Calculated properties

* columbite-type NiV$_{2}$O$_{6}$, double counting: following, bands: r2scan, kelvin: 600, wavelength: 633: r2SCAN+DMFT at 600 K with no U on the anions, paramagnetic, at long wavelengths static electronic refractive index (DFT+DMFT) 2.66